HSE06 run on C14H2F10N2 (space group P2_1/c, monoclinic) finished: calculated E_g (direct) = 3.34 eV, calculated band-gap energy (incl. SOC) = 3.29 eV